Simulation summary

| crystal | symmetry | case | method | remark | result |
|---|---|---|---|---|---|
| hexagonal SrNiO3 | P6_3/mmc, No. 194 | - | DFT (PBEsol) | - | atomic volume 11.7 A^3/atom |
| CoNiP | P4/nmm | - | hybrid DFT (HSE06) | doubtful: the average over energy may be far from the value at the Fermi level itself, and can even change the other way | density of states within about 0.2 eV of the Fermi energy 0.072 states/eV per atom |
| Pb2Pd3O5 | Cmmm | at 15 GPa | DFT (r2SCAN) | doubtful | density of states within about 0.2 eV of the Fermi energy 0.445 states/eV per atom |
| Cs3Rb2CuBiSb | R3m, No. 160 | 6 GPa | hybrid DFT (HSE06) | - | computed E_g 1.68 eV |